First-principles data

MgScCu$_2$ (P6$_3$/mmc), (10-10) facet, 11.4 Å thick by DFT-PBEsol → work function 3.8 eV
ZrVSnSe6 (Cm), sheet, 1 layer by r2SCAN+D3(BJ) → work function 5.9 eV
LaHfNbN$_3$ (P2$_1$/m), (100) facet, 16.7 Å thick by HSE03 → work function 3.1 eV
FeCo$_3$ (I4/mmm), (100) facet, 8.7 Å thick by DFT-PBEsol → work function 4.7 eV
LaPSe (Pnma), (010) facet, 11.6 Å thick by DFT (r2SCAN) → work function 4.2 eV
Ti$_8$ZnSb$_2$ (C2/m), (110) facet, 7.8 Å thick by DFT (r2SCAN) → work function 3.8 eV
YRh$_2$Zn$_2$ (P4/mbm), (100) facet, 7.2 Å thick by DFT (r2SCAN) (remark: doubtful) → work function 4.3 eV
Zr$_4$NbC$_4$, film, in (001) orientation,, thickness ≈ 9 Å, indices referred to the ordered cell, Ge substituted for the outermost C by vdW-DF3-opt1 → work function 4.6 eV